Calculated properties

TiS2 (P-3m1), neutral sulfur vacancy, S-rich limit, 27-atom supercell
functional: DFT (LDA)
remark: doubtful: it includes the strain energy of another functional's geometry
ΔEf: 2.33 eV